{"formula": "lithium hexafluorophosphate", "sg": "R3̄", "xc": "DFT (r2SCAN)", "theoretical density [g cm⁻³]": 2.96, "formation energy with respect to competing phases [meV per atom]": -73, "crystal binding energy relative to isolated atoms [eV per atom]": 4.24, "experimental value": "density = 2.84 g/cm³"}
{"formula": "Cl1 Eu1 P1 Yb1", "sg": "P3̄m1", "xc": "DFT (r2SCAN)", "B_0 [GPa]": 38}
{"formula": "AgYSe2", "sg": "P-3m1", "xc": "r2SCAN+rVV10", "theoretical density [g cm⁻³]": 6.21, "formation energy with respect to competing phases [meV per atom]": 22, "crystal binding energy relative to isolated atoms [eV per atom]": 4.64, "experimental value": "AgYSe2 (orthorhombic, AgErSe2 type, P212121): density = 5.79 g/cm³ (X-ray density)"}
{"formula": "As3 Cr1 O6", "sg": "Aem2", "xc": "r2SCAN+U", "theoretical band gap [eV]": 2.76}
{"formula": "barium beryllium hydride Ba₂BeH₆", "sg": "Fm3̄m", "xc": "r2SCANh", "E_f [eV per atom]": -0.53}
{"formula": "cerium nickel antimonide Ce₄NiSb₄", "sg": "Immm", "xc": "DFT (r2SCAN)", "V/N [Å^3/atom]": 30.4}
{"formula": "B2 Bi1 F3 O3", "sg": "P1", "xc": "DFT (r2SCAN)", "E_f [eV per atom]": -2.55}
{"formula": "Pt4B", "sg": "Pmma", "xc": "DFT (r2SCAN)", "magnetic moment per atom [μB/atom]": 0.00}
{"formula": "Ag2Te", "sg": "Im-3m", "xc": "DFT-PBE", "theoretical density [g cm⁻³]": 2.07, "formation energy with respect to competing phases [meV per atom]": 157, "crystal binding energy relative to isolated atoms [eV per atom]": 2.39, "experimental value": "Ag2Te (P21/c): cohesive energy = 2.82 eV per atom (heats of formation); Ag2Te (hessite, P21/c): density = 8.5 g/cm³"}
{"formula": "lead lutetium niobium oxide Pb₂LuNbO₆", "sg": "R3", "case": "compare: mixture", "xc": "PBE against the same mixture", "E(compound) − E(competing-phase mixture) in DFT-PBE [meV per atom]": 24}
{"formula": "beryllium carbonate", "sg": "Pma2", "xc": "DFT (r2SCAN)", "theoretical density [g cm⁻³]": 2.25, "formation energy with respect to competing phases [meV per atom]": 7, "crystal binding energy relative to isolated atoms [eV per atom]": 6.04}
{"formula": "NaBF4", "sg": "I-42m", "xc": "DFT (r2SCAN)", "theoretical density [g cm⁻³]": 2.64, "formation energy with respect to competing phases [meV per atom]": 7, "crystal binding energy relative to isolated atoms [eV per atom]": 4.97, "experimental value": "NaBF4 (orthorhombic, Cmcm): density = 2.47 g/cm³"}